crystal; symmetry; functional; result
YSc2Pd4Al; R-3m; DFT (r2SCAN); "interband ε2 (0.5 eV) 124; interband ε2 (0.75 eV) 58; interband ε2 (1 eV) 33; interband ε2 (1.25 eV) 18; interband ε2 (1.5 eV) 17; interband ε2 (2 eV) 9.8"
Mg-Pd-Zn compound MgPdZn4; F-43m; DFT (r2SCAN); "interband ε2 (0.5 eV) 1.2; interband ε2 (0.75 eV) 13; interband ε2 (1 eV) 38; interband ε2 (1.25 eV) 51; interband ε2 (1.5 eV) 35; interband ε2 (2 eV) 33"
neodymium ruthenium phosphide (NdRu4P12); Im-3; DFT (r2SCAN); "interband ε2 (3 eV) 13; interband ε2 (5 eV) 17"
Rh2SiAs; Pmn21; DFT (r2SCAN); "interband ε2 (0.5 eV) 4.0; interband ε2 (0.75 eV) 4.2; interband ε2 (1 eV) 9.2; interband ε2 (1.25 eV) 12; interband ε2 (1.5 eV) 15; interband ε2 (2 eV) 19"